DFT results

We ran LAK on r²SCAN geometries on an In atom (neighbours O at 2.00, 2.08, 2.14, 2.15 and 2.65 Å; nearest metal In at 3.11 Å; 4.82 Å from the defect) at an O vacancy (charge +1; the missing O was bonded to 2 Ga and 3 Zn; nearest metals Ga at 1.6 Å, Zn at 2.3 Å, Zn at 2.4 Å, Ga at 2.4 Å and Zn at 2.4 Å) in low-density non-crystalline InGaZnO4 (mass density 5.53 g/cm³) (remark: not checked against measurements; a learned potential made the glass; the isotropic part lacks core polarization; this form is never the stable one in HSE06) and found that its ¹¹⁵In hyperfine tensor average (Axx + Ayy + Azz)/3 is 51.6 MHz, its principal hyperfine parameter Aii of ¹¹⁵In (smallest in magnitude) is 50.5 MHz, its A_mid(¹¹⁵In) (hyperfine principal value of intermediate magnitude) is 50.6 MHz and its ¹¹⁵In A-tensor principal value (largest by absolute value) is 53.6 MHz.

We ran scalar-relativistic r²SCAN on an isolated pair of neutral H and Cu atoms (lowest electronic state found, head-on collision, by centre-of-mass energy) (remark: not checked against measurements) and found that its r_min at 1 eV is 0.971 Å, its r_min at 3 eV is 0.905 Å, its r_min at 10 eV is 0.769 Å, its r_min at 30 eV is 0.600 Å, its r_min at 100 eV is 0.4184 Å and its r_min at 300 eV is 0.2813 Å.